## CH$_{3}$O on the TMM-covered Ru(10-15) surface (2.2 TMM nm⁻²), 1.35 nm² cell, tmm: trimethylenemethane
rev-vdW-DF2 results
remark: the layer rearranges into a lower form than its reference; the search may have missed a lower arrangement of the layer
shortest interfacial O–Ru bond, adsorbate O to surface Ru: 2.07 angstrom
internal C-H bond length of the adsorbate: 1.10 angstrom
internal C-O bond length of the adsorbate: 1.43 angstrom